Calculated properties

| compound | space group | case | theory | DOS within ~0.2 eV of E_F [states/eV per atom] |
|---|---|---|---|---|
| Ba2LaO3(010) surface | Immm, no. 71 | 10.6 Å film | BEEF-vdW | 0.442 |